{"formula": "Dy2O3 (dysprosium oxide)", "sg": "Ia-3, cubic", "case": "B interstitial defect", "xc": "DD-RSH-CAM", "nearest-neighbour B–O distance, charge state -3 [Å]": 1.49}
{"formula": "YAG (Y3Al5O12)", "sg": "Ia-3d", "case": "B on Y's site", "xc": "HSE06", "remark": "this charge state isn't settled", "nearest-neighbour B–O distance, charge state +3 [Å]": 1.49, "boron displacement from the lattice site in the +3 charge state [Å]": 1.05}